surface of dried amorphous SiO2, with exposed Si atoms under strain and 1.4 free OH per square nanometre, F atom (in CF2; bonded to C; one of 2 alike) of reacted CF2 (inserted into a surface Si-O bond), θ = 0.69 nm⁻²
functional: r2SCAN on r2SCAN+rVV10 geometries
remark: one small patch, and a learned potential made the glass; the surface is metastable, as it has a lower form; other products may be lower
Bader atomic charge q(F) in the electronic ground state: -0.67 e
Bader charge of F with the core hole (hole charge included): 0.06 e
ΔN_Bader of the adsorbate (core-hole state minus ground state, overestimates charge transfer): 0.27

Ru(0001), with a quarter layer of O in hcp hollows (2×2), F atom (bonded to Ru of the surface; one of 2 alike) of reacted F2 (split into 2 × F (on Ru)), coverage 0.99 per nm²
functional: r2SCAN on r2SCAN+rVV10 geometries
remark: other products may be lower
Bader atomic charge q(F) in the electronic ground state: -0.59 e
Bader charge of F with the core hole (hole charge included): 0.01 e
ΔN_Bader of the adsorbate (core-hole state minus ground state, overestimates charge transfer): 0.41

clean m-HfO2(-111), F atom (bonded to 3 Hf of the surface) of reacted WF6 (split into F5W (on Hf and O) and F (on Hf)), θ = 0.76 nm⁻²
functional: r2SCAN on r2SCAN+rVV10 geometries
remark: other products may be lower
Bader atomic charge q(F) in the electronic ground state: -0.79 e
Bader charge of F with the core hole (hole charge included): -0.05 e
ΔN_Bader of the adsorbate (core-hole state minus ground state, overestimates charge transfer): 0.12

amorphous Al2O3 surface at a coverage of 7.2 OH per nm², F atom (bonded to Cl, and to Al of the surface) of intact adsorbed ClF3, θ = 0.90 nm⁻²
functional: r2SCAN on r2SCAN+rVV10 geometries
remark: one small patch, and a learned potential made the glass; the surface is metastable, as it has a lower form; at best metastable, as a reacted form is lower
Bader atomic charge q(F) in the electronic ground state: -0.64 e
Bader charge of F with the core hole (hole charge included): -0.01 e
ΔN_Bader of the adsorbate (core-hole state minus ground state, overestimates charge transfer): 0.19